Simulation summary

Q: What does r2SCAN on HSE06 geometries give for a substitutional strontium impurity at the hafnium site next to a substitutional tungsten impurity at the hafnium site (Sr$_\text{Hf}$–W$_\text{Hf}$) in baddeleyite-type HfO$_2$ (charge -1, spin 1/2, about C1 symmetry, nucleus: Hf with 7 O at 2.04 to 2.22 Å, 3.39 Å from the atom with the most spin) (remark: hardly checked against measurements for such a metal; the isotropic part lacks core polarization)?
A: The isotropic hyperfine coupling constant of ¹⁷⁷Hf is 21.6 MHz and the axial part (A∥ − A$_{iso}$)/2 of the ¹⁷⁷Hf hyperfine tensor is 0.56 MHz.